Calculations on AgCl6PbRb2 [P21/c, #14] with r²SCAN+rVV10 yield an electrons per atom (filled shells, Rb 4p) of 6.0, a band centre from the Fermi level (filled shells, Rb 4p) of -9.89 eV, an electrons per atom (filled shells, Ag 4d) of 9.7, a band centre from the Fermi level (filled shells, Ag 4d) of -2.92 eV, an electrons per atom (filled shells, Pb 6s) of 1.8 and a band centre from the Fermi level (filled shells, Pb 6s) of -6.83 eV. With r2SCAN, we obtain for AuGa4Ni5 [P4/mmm, #123] an electrons per atom (filled shells, Ga 4p) of 2.4 and a band centre from the Fermi level (filled shells, Ga 4p) of -4.74 eV. With r²SCAN+U, we obtain for KFe(SO4)2·H2O [P21/m, #11] an electrons per atom (filled shells, S 3p) of 1.2, a band centre from the valence band top (filled shells, S 3p) of -6.05 eV, an electrons per atom (filled shells, O 2p) of 4.9 and a band centre from the valence band top (filled shells, O 2p) of -3.04 eV. Calculations on Ag2Ga [P-62m, #189] with r2SCAN yield an electrons per atom (filled shells, Ag 4d) of 9.8, a band centre from the Fermi level (filled shells, Ag 4d) of -5.37 eV, an electrons per atom (filled shells, Ga 4s) of 1.4, a band centre from the Fermi level (filled shells, Ga 4s) of -6.66 eV, an electrons per atom (filled shells, Ga 4p) of 2.5 and a band centre from the Fermi level (filled shells, Ga 4p) of -3.70 eV. With r²SCAN+rVV10, we obtain for La2PdS3 [C2/c] an electrons per atom (filled shells, La 5d) of 1.8, an electrons per atom (filled shells, La 4f) of 0.2, a band centre from the valence band top (filled shells, La 4f) of -1.88 eV, an electrons per atom (filled shells, Pd 4d) of 9.2, a band centre from the valence band top (filled shells, Pd 4d) of -1.73 eV and an electrons per atom (filled shells, S 3p) of 4.7. With r2SCAN, we obtain for Ti2CSb [R-3m] an electrons per atom (filled shells, Ti 3d) of 2.9, a band centre from the Fermi level (filled shells, Ti 3d) of -2.61 eV, an electrons per atom (filled shells, C 2p) of 3.4, a band centre from the Fermi level (filled shells, C 2p) of -3.71 eV, an electrons per atom (filled shells, Sb 5s) of 1.7 and a band centre from the Fermi level (filled shells, Sb 5s) of -10.02 eV. Calculations on Y2IrIn [P4/mmm] with r2SCAN yield an electrons per atom (filled shells, Y 4d) of 2.1, a band centre from the Fermi level (filled shells, Y 4d) of -2.64 eV, an electrons per atom (filled shells, Ir 5d) of 8.0, a band centre from the Fermi level (filled shells, Ir 5d) of -2.76 eV, an electrons per atom (filled shells, In 5s) of 1.2 and a band centre from the Fermi level (filled shells, In 5s) of -5.74 eV. Calculations on Li3NaS6Zr2 [C2/m, #12] with r2SCAN yield an electrons per atom (filled shells, Zr 4d) of 2.6, an electrons per atom (filled shells, S 3p) of 4.9 and a band centre from the valence band top (filled shells, S 3p) of -1.88 eV.